DFT results

Si(110), with one H on each top Si atom, gain peak (mostly the umbrella of CH3 bonded to Si) in the infrared difference spectrum (after less before, reacting groups only, field normal to the surface, 20 cm-1 line width) of the step Si-H* + SiMe3(NMe2) → Si-SiMe3* + HNMe2, 1.3 nm² cell / r2SCAN+rVV10 (remark: not checked against measurements; the product may have lower forms) / infrared intensity gained (per cell, as that of one line of the same height) 4.7 km/mol
α-cristobalite SiO2(101) slab bearing 4.9 single silanols (≡Si-OH) per square nanometer of surface, gain peak (mostly the O-H stretch of weakly hydrogen-bonded OH bonded to Si) in the infrared difference spectrum (after less before, reacting groups only, field normal to the surface, 20 cm-1 line width) of the step O-SiMe3* + Si2Cl6 → O-Si(SiCl3)Cl2* + SiMe3Cl (earlier: SiMe3(NMe2) binds at O-H and loses NMe2 as HNMe2; SiCl3 = trichlorosilyl), computational cell 1.6 nm² in area / r2SCAN+rVV10 (remark: not checked against measurements; the product may have lower forms) / infrared intensity gained (per cell, as that of one line of the same height) 89 km/mol
Ru(0001) with a (2×2) O adlayer at quarter-monolayer coverage in hcp hollows, gain peak (mostly the up-and-down vibration of H bonded to three Ru) in the infrared difference spectrum (after less before, reacting groups only, field normal to the surface, 20 cm-1 line width) of the step MeOH → OMe* + H* (MeOH dissociates at a bond to H), computational cell 1.0 nm² in area / r2SCAN+rVV10 (remark: not checked against measurements; the product may have lower forms) / infrared intensity gained (per cell, as that of one line of the same height) 1.4 km/mol